Formula; Space group; Method; Result; experiment
GaSrAsO; No. 186; r²SCAN; "ordinary index of refraction n_o (E ⊥ c) 2.853; refractive index for polarisation parallel to the c-axis 2.183"; -
Zn4CdSe4S; No. 44; r²SCAN; "index of refraction for a-polarized light 2.497; n (E ∥ b) 2.497; refractive index for polarisation parallel to the c-axis 2.501"; -
ZrP2Se6; No. 146; r2SCAN and r2SCAN+rVV10; "ordinary index of refraction n_o (E ⊥ c) 2.908; refractive index for polarisation parallel to the c-axis 2.341"; -
PdLaSbO6; No. 149; r²SCAN; "ordinary index of refraction n_o (E ⊥ c) 2.313; refractive index for polarisation parallel to the c-axis 2.044"; -
Aurivillius-phase SrBi2Ta2O9; Cmc21; r²SCAN; "index of refraction for a-polarized light 2.250; n (E ∥ b) 2.290; refractive index for polarisation parallel to the c-axis 2.288"; SrBi2Ta2O9 (Cmc21): refractive index = 2.25 (film, at 1064 nm)
Ag3P11; No. 8; r²SCAN; "refractive index with the optical electric field at polar angle 5° from the z-axis and azimuthal angle 180° from the x-axis 3.168; n (E ∥ b) 3.265; refractive index with the optical electric field at polar angle 85° from the z-axis and azimuthal angle 0° from the x-axis 3.301"; -
ZnAl2TeSe3; P1; r2SCAN and r2SCAN+rVV10; "refractive index with the optical electric field at polar angle 65° from the z-axis and azimuthal angle 41° from the x-axis 2.465; refractive index with the optical electric field at polar angle 67° from the z-axis and azimuthal angle −61° from the x-axis 2.479; refractive index with the optical electric field at polar angle 35° from the z-axis and azimuthal angle 172° from the x-axis 2.488"; -
AlAgLa2S5; No. 36; r²SCAN; "index of refraction for a-polarized light 2.656; n (E ∥ b) 2.635; refractive index for polarisation parallel to the c-axis 2.634"; -